formula & symmetry & method & mean density of states in a window of roughly ±0.2 eV centred on E$_{F}$ [states/eV per atom] & spin polarization around the Fermi energy [%] & maximum spin magnetic moment on a single atom [μB] \\
\hline
Fe$_{3}$Al$_{2}$ & Fdd2, #43 & HSE06 & 0.264 & -61.47 & 2.809 \\